DFT results

ThPtSn (F-43m) by r2SCAN → Th phonon band center 108 cm-1, Pt phonon band center 84 cm-1, Sn phonon band center 122 cm-1